Calculated properties

According to r2SCAN+rVV10, Ca5As3 (space group P63/mcm) has a fractional change in magnetic moment per fractional change in volume of -0.16 and a hydrostatic bulk modulus of 44.3 GPa.
At the DFT (r2SCAN) level, monoclinic Ti₃Pt₂Ga₄ (space group C2/m) shows an average volume per atom of 16 Å3/atom.
At the DFT (r2SCAN) level, Y(SeO4)F (space group C2/m) shows a m_h at 3° to the (001) plane normal of 4.1 m₀, an effective hole mass along a direction 3° from the a axis of 16 m₀ and a m*_h,b of 49 m₀.
According to DFT (r2SCAN), hexagonal HfCu₂ (space group P6/mmm) has an interband imaginary permittivity ε″ at 3 eV of 11 and an interband imaginary permittivity ε″ at 5 eV of 5.6.
According to DFT (r2SCAN), monoclinic Bi₂MgO₄ (space group C2/m) has a n(Bi 6s) per atom summed over filled states of 1.7, a Bi 6s-band center vs. VBM (occupied states) of -8.23 eV, a n(Bi 6p) per atom summed over filled states of 1.5, a Bi 6p-band center vs. VBM (occupied states) of -3.30 eV, a n(O 2p) per atom summed over filled states of 5.1 and an O 2p-band center vs. VBM (occupied states) of -2.27 eV.
At the r2SCAN+rVV10 level, monoclinic Y₃Te₂S₂ (space group C2/m) shows a bare Drude plasma energy of 2.95 eV, a lowest principal unscreened plasma frequency of 2.34 eV, an energy of the lowest-lying plasmon of 1.39 eV, a width Δ(ħω) of the transparency band above the plasmon of 0.66 eV, a solar energy absorption of an opaque layer of 69 % and a visible light transmission (VLT) through a 10 nm film of 68 %.
At the DFT (r2SCAN) level, tetragonal Hf₅MoZn₄ (space group P4/mmm) shows a n(Hf 5d) per atom summed over filled states of 3.4, an E_F-referenced center of mass of the occupied Hf 5d partial DOS of -1.84 eV, a n(Mo 4d) per atom summed over filled states of 5.5, an E_F-referenced center of mass of the occupied Mo 4d partial DOS of -1.62 eV, a n(Zn 3d) per atom summed over filled states of 9.9 and an E_F-referenced center of mass of the occupied Zn 3d partial DOS of -7.27 eV.
At the DFT (r2SCAN) level, monoclinic In₇Ga₂Bi₂ (space group C2/m) shows a σ_abs/V for a small spherical nanoparticle in water at λ = 400–700 nm of 5.4 μm²/μm³ and a σ_abs/V for a small spherical nanoparticle in water at λ = 700–1350 nm of 1.4 μm²/μm³.